Simulation summary

[r2SCAN+rVV10] monoclinic Ca₂Zn₂Bi₃ intermetallic (C2/m, monoclinic): mean Bader charge (Ca) = 1.39 e, mean Bader charge (Zn) = 0.19 e, mean Bader charge (Bi) = -1.06 e